Simulation summary

With r2SCAN meta-GGA, we obtain for a neutral Ga antisite on the In site (site 3 of 5) in In$_{5}$Ga$_{2}$P$_{5}$As$_{2}$ (Cm, monoclinic) (relative to the pure elements, supercell of 42 atoms) a defect formation energy of -0.2 eV.
Calculations on a neutral vacancy on the Si sublattice (next to 3 Ir and 1 Si) in Ir$_{3}$Si$_{7}$ (Im$\bar{3}$m, cubic) (iridium-rich, 40 atoms/cell) with r2SCAN+D3(BJ) yield a defect formation energy of 1.6 eV.
With PET-OMat-S (machine-learned potential), we obtain for a neutral vacancy on the Tm sublattice in C15 TmIr$_{2}$ (iridium-rich, 24 atoms/cell) a defect formation energy of 1.1 eV.
With PET-MAD-S 1.6 (machine-learned potential), we obtain for a neutral vacancy on the Mg sublattice in MgScCu$_{4}$ (F$\bar{4}$3m, cubic) (relative to the pure elements, supercell of 48 atoms) a defect formation energy of 1.7 eV.
Calculations on a neutral Ta-on-Pd antisite (site 4 of 4) in TaPd9Sb2 (P4/mmm) (24-atom cell, from the pure elements) with DFT (PBEsol) yield a defect formation energy of 0.7 eV.
With DFT (PBEsol), we obtain for a neutral vacancy on the Sc sublattice (13-fold site) in Sc$_{4}$Ir$_{2}$Pt (R$\bar{3}$m, rhombohedral) (relative to the pure elements, supercell of 28 atoms) a defect formation energy of 3.6 eV.
Calculations on a neutral vacancy on the O sublattice (site 1 of 3) in ordered Ge$_{0.2}$Si$_{0.8}$O$_{2}$ (F222, orthorhombic) (relative to the pure elements, supercell of 30 atoms) with optB88-vdW (remark: doubtful: it includes the strain energy of another functional's geometry) yield a defect formation energy of 4.0 eV.
Calculations on a neutral Ga antisite on the P site (site 2 of 2) in GaAl$_{5}$P$_{3}$Sb$_{3}$ (Pmm2, orthorhombic) (relative to the pure elements, supercell of 24 atoms) with HSE06 hybrid DFT (remark: doubtful: it includes the strain energy of another functional's geometry) yield a defect formation energy of 3.3 eV.
Calculations on a neutral Al antisite on the Ge site in LaAlGe (P6$_{3}$/mmc, hexagonal) (relative to the pure elements, supercell of 48 atoms) with r2SCAN meta-GGA yield a defect formation energy of 0.6 eV.
Calculations on a neutral Sb antisite on the Ge site (site 1 of 2) in ordered GeSb$_{2}$Se$_{0.5}$Te$_{3.5}$ (Pm, monoclinic) (relative to the pure elements, supercell of 28 atoms) with r2SCAN+rVV10 yield a defect formation energy of 0.3 eV.
With r2SCAN meta-GGA, we obtain for a neutral vacancy on the C sublattice (site 2 of 3) in Ge$_{4}$Si$_{5}$C$_{3}$ (P3m1, trigonal) (relative to the pure elements, supercell of 36 atoms) a defect formation energy of 1.3 eV.
Calculations on a neutral Sb interstitial in SbTeI (C2/m) (36-atom cell, from the pure elements) with DFT-LDA (remark: doubtful: it includes the strain energy of another functional's geometry) yield a defect formation energy of 1.3 eV.
With DFT (PBEsol), we obtain for a neutral vacancy on the Ba sublattice (site 1 of 3) in Ba$_{5}$LaO$_{6}$ (C2/m, monoclinic) (relative to the pure elements, supercell of 36 atoms) a defect formation energy of 1.2 eV.
Calculations on a neutral Ag antisite on the Pt site (site 2 of 3) in Pt$_{5}$AgZn$_{4}$ (P4/mmm, tetragonal) (relative to the pure elements, supercell of 40 atoms) with r2SCAN meta-GGA yield a defect formation energy of 0.9 eV.
With HSE06 hybrid DFT, we obtain for a neutral vacancy on the Pt sublattice in PtAlO$_{4}$ (I4$_{1}$md, tetragonal) (relative to the pure elements, supercell of 24 atoms) (remark: doubtful: it includes the strain energy of another functional's geometry) a defect formation energy of 10.4 eV.
Calculations on a neutral vacancy on the S sublattice (site 3 of 7) in ZrSn$_{3}$S$_{7}$Te (P3m1, trigonal) (relative to the pure elements, supercell of 36 atoms) with r2SCAN-L (remark: doubtful: it includes the strain energy of another functional's geometry) yield a defect formation energy of 1.5 eV.
With SCAN+rVV10, we obtain for a neutral Mg vacancy in Mg2Sc2Cu (I4/mmm) (25-atom cell, from the pure elements) (remark: doubtful: it includes the strain energy of another functional's geometry) a defect formation energy of 1.4 eV.
Calculations on a neutral Y interstitial in Y5InSe4 (I4/m) (30-atom cell, from the pure elements) with HSE06 hybrid DFT (remark: doubtful: it includes the strain energy of another functional's geometry) yield a defect formation energy of 4.7 eV.
With BEEF-vdW, we obtain for a neutral Ta antisite on the Mo site (site 2 of 4) in TaMo$_{3}$ (P4/mmm, tetragonal) (molybdenum-rich, 32 atoms/cell) (remark: doubtful: it includes the strain energy of another functional's geometry) a defect formation energy of -0.1 eV.
Calculations on a neutral Ru antisite on the Mg site (site 2 of 3) in Mg$_{3}$Ru (I4/mmm, tetragonal) (ruthenium-rich, 32 atoms/cell) with DFT (PBEsol) yield a defect formation energy of 1.1 eV.
Calculations on a neutral O interstitial in HfTiGe (P4/nmm) (24-atom cell, from the pure elements) with HSE06 hybrid DFT (remark: doubtful: it includes the strain energy of another functional's geometry) yield a defect formation energy of -4.4 eV.
With DFT (PBEsol), we obtain for a neutral Au antisite on the Sb site in SrAu$_{4}$Sb (F$\bar{4}$3m, cubic) (relative to the pure elements, supercell of 24 atoms) a defect formation energy of 0.0 eV.
With PET-OMAD-S (machine-learned potential), we obtain for a neutral Sb antisite on the Si site in Y$_{6}$Si$_{2}$SbTe$_{3}$ (P$\bar{1}$, triclinic) (relative to the pure elements, supercell of 36 atoms) a defect formation energy of -0.8 eV.
Calculations on a neutral Na antisite on the K site (6-fold site) in ordered K$_{1.5}$Na$_{0.5}$PO$_{3}$F (P$\bar{3}$m1, trigonal) (relative to the pure elements, supercell of 42 atoms) with HSE06 hybrid DFT (remark: doubtful: it includes the strain energy of another functional's geometry) yield a defect formation energy of 0.4 eV.